formula	symmetry	method	result
TiNbMnRh	P4mm	r2SCAN meta-GGA	formation energy from the elements -0.37 eV per atom
RuIr₇	Fm-3m	r2SCAN meta-GGA	formation energy from the elements -0.03 eV per atom
NiCoTeO₆	P4₂nm	r2SCAN+U	mean Bader charge on nickel atoms 1.46 e; mean Bader charge on cobalt atoms 1.71 e; mean Bader charge on tellurium atoms 3.40 e; mean Bader charge on oxygen atoms -1.09 e
Cu₂V₇S₁₂	P-1	r2SCAN meta-GGA	free-carrier plasma frequency 0.80 eV; rms electron group velocity at E_F 1.50 ×10⁵ m/s; electrical resistivity times electron MFP 121 ×10⁻¹⁶ Ω m²; ω_p,min 0.59 eV; maximum plasma frequency 1.01 eV; electrical resistivity times electron mean free path (ρ·λ) for transport along the best axis 80.3 ×10⁻¹⁶ Ω m²
In4SbAs3	P-43m	r2SCAN+rVV10	ε″ (interband, 0.5 eV) 2.8; ε″ (interband, 0.75 eV) 2.7; ε″ (interband, 1 eV) 2.8; ε″ (interband, 1.25 eV) 3.0; ε″ (interband, 1.5 eV) 3.5; ε″ (interband, 2 eV) 11
Rb₂MnBr₅	I4mm	r2SCAN+U+rVV10	Mn magnetic moment 3.99 μ_B
Ba₃SeS₂	P-3m1	r2SCAN+rVV10	conduction-band density-of-states effective mass 1.1 m_0; conduction band effective density of states N_c at room temperature 2.7e+19 cm⁻³; CB1–CB2 separation 1.42 eV; effective mass of holes 1.1 m_0; hole DOS mass m_dh 2.1 m_0; effective density of states in the valence band at room temperature 7.6e+19 cm⁻³
Pd₄Ag	Immm	r2SCAN with spin–orbit coupling	magnetic anisotropy constant K 0.54 MJ/m³; anisotropy energy E_ani 0.064 meV per magnetic atom; μ₀M_spin 0.15 T
TaIr	P21/m	r2SCAN meta-GGA	mean Bader charge on tantalum atoms 1.40 e; mean Bader charge on iridium atoms -1.40 e
TlNiGaO₄	Imma	r2SCAN+U	electron effective mass along c 0.20 m_0; electron effective mass m_e* along the a direction 0.21 m_0; electron mass parallel to the b-axis 0.23 m_0
stannite-type CuZn₂GaSe₄	-	r2SCAN meta-GGA	effective mass of holes in the a–b plane 0.85 m_0; hole mass parallel to the c-axis 0.76 m_0
SmZn₃	Pnma	r2SCAN meta-GGA	ε″ (interband, 0.5 eV) 55; ε″ (interband, 0.75 eV) 47; ε″ (interband, 1 eV) 39; ε″ (interband, 1.25 eV) 38; ε″ (interband, 1.5 eV) 25; ε″ (interband, 2 eV) 22